First-principles data

With r²SCAN+rVV10 with HSE06 band edges, we obtain for hexagonal Hf2S(0001)/orthorhombic GeSe(100) (remark: this method failed a lab check: a barrier's change between two metals on one substrate) an n-SBH of 0.0433 eV and a p-SBH of 1.29 eV.

With r²SCAN+rVV10 with HSE06 band edges, we obtain for fcc Pt(100)/monoclinic AlGa3N4(010) [wurtzite (11-20)] (remark: this method failed a lab check: a barrier's change between two metals on one substrate) an n-SBH of 1.90 eV and a p-SBH of 1.84 eV.

With r²SCAN with HSE06 band edges, we obtain for GaSb(110) with an Yb overlayer (remark: this method failed a lab check: a barrier's change between two contacts on one III–V crystal; this method failed a lab check: a barrier's change between two nitrides or other such compounds on Si or Ge) an n-SBH of 0.158 eV and a p-SBH of 0.379 eV.

With r²SCAN+rVV10 with HSE06 band edges, we obtain for C15 YNi2(110)/antiperovskite Sr3BiN(110) (remark: this method failed a lab check: a barrier's change between two metals on one substrate) an n-SBH of -0.150 eV.

With r²SCAN+rVV10 with HSE06 band edges, we obtain for hexagonal Nb2GaC(10-10)/cubic CdTe(110) (remark: this method failed a lab check: a barrier's change between two metals on one substrate) an n-SBH of 0.0337 eV and a p-SBH of 1.26 eV.

With r²SCAN+rVV10 with HSE06 band edges, we obtain for cubic TiC(100)/h-YInO3(10-10) (remark: this method failed a lab check: a barrier's change between two metals on one substrate) an n-SBH of 0.985 eV and a p-SBH of 2.59 eV.

Calculations on rutile IrO2(100)/rhombohedral BaTiO3(11-20), coincidence cell 2 with r²SCAN+rVV10 with HSE06 band edges (remark: this method failed a lab check: a barrier's change between two metals on one substrate) yield an n-SBH of 1.23 eV and a p-SBH of 2.44 eV.

With r²SCAN with HSE06 band edges, we obtain for AlGaSb2(001) with an YSi overlayer (remark: this method failed a lab check: a barrier's change between two contacts on one III–V crystal; this method failed a lab check: a barrier's change between two nitrides or other such compounds on Si or Ge) an n-SBH of 0.349 eV and a p-SBH of 0.499 eV.

With r²SCAN+rVV10 with HSE06 band edges, we obtain for tetragonal TiAlN2(001) [rock salt (100)]/γ-Li3PO4(101) (remark: this method failed a lab check: a barrier's change between two metals on one substrate) an n-SBH of 1.44 eV and a p-SBH of 6.52 eV.

With r²SCAN+rVV10 with HSE06 band edges, we obtain for fcc Cu(100)/cubic Mg3NF3(100), coincidence cell 2 (remark: this method failed a lab check: a barrier's change between two metals on one substrate) an n-SBH of 2.27 eV and a p-SBH of 3.21 eV.

Calculations on MoSi2-type TaNi2(110)/trigonal ZrSe2(0001) with r²SCAN+rVV10 with HSE06 band edges (remark: this method failed a lab check: a barrier's change between two metals on one substrate) yield an n-SBH of 0.145 eV and a p-SBH of 0.700 eV.

Calculations on monoclinic CuAl(001)/rock-salt NiO(100) with r²SCAN+rVV10 with HSE06 band edges (remark: this method failed a lab check: a barrier's change between two metals on one substrate) yield an n-SBH of 1.81 eV and a p-SBH of 2.82 eV.